First-principles data

Crystal & Space group & Case & Functional & Remark & Result \\
\hline
rhombohedral graphite (C) & No. 166 & - & r2SCAN+rVV10 & - & lowest zone-center optical phonon frequency (negative if imaginary) 881.8 1/cm \\
K2SrPb2Se4 & C2/m & - & SevenNet-l3i5 (machine-learned potential) & - & lowest zone-center optical phonon frequency (negative if imaginary) 24.14 1/cm \\
delafossite LaCuO2 & R-3m & - & rev-vdW-DF2 & doubtful: the differences between the cells may be largely numerical noise or rounding & lowest zone-center optical phonon frequency (negative if imaginary) 106.6 1/cm \\
ScGaAl2N4 & No. 65 & uniaxial [100] strain of +0.75% & DFT (PBEsol) & - & lowest zone-center optical phonon frequency (negative if imaginary) 170.2 1/cm \\
Sc2InAlN4 & No. 166 & - & DFT (PBEsol) & - & lowest zone-center optical phonon frequency (negative if imaginary) 118.2 1/cm; orientationally averaged electronic relative permittivity εr,∞ 8.529; directionally averaged long-wavelength refractive index 2.920; Δn (ne − no) -0.041 \\
Nb8AsP7 & No. 35 & - & SevenNet-0 (machine-learned potential) & - & lowest zone-center optical phonon frequency (negative if imaginary) 69.29 1/cm \\
GaSc2AlN4 & No. 47 & - & DFT (PBEsol) & - & lowest zone-center optical phonon frequency (negative if imaginary) 64.02 1/cm \\
Hf2VMo2 & No. 166 & uniaxial [11-20] strain of +1.2% & PET-OMAD-S (machine-learned potential) & - & lowest zone-center optical phonon frequency (negative if imaginary) 121.6 1/cm \\